When Au2Co4Si7 (C2/m) is calculated with DFT (r2SCAN), the unscreened Drude plasma frequency ħω_p is 3.86 eV, the minimum unscreened plasma energy over polarizations is 2.40 eV, the lowest plasmon excitation energy is 19.10 eV, the solar absorptance of an opaque sample is 48 %, the luminous transmittance of a 10 nm thick film is 30 % and the width of the hyperbolic region is 0.23 eV. When AlZn2Rh5 (I4/mmm) is calculated with DFT (r2SCAN), the unscreened Drude plasma frequency ħω_p is 4.43 eV, the minimum unscreened plasma energy over polarizations is 3.81 eV, the plasmonic figure of merit −ε′/ε″ at 633 nm is 0.49, the solar absorptance of an opaque sample is 32 %, the luminous transmittance of a 10 nm thick film is 16 % and the width of the hyperbolic region is 0.00 eV.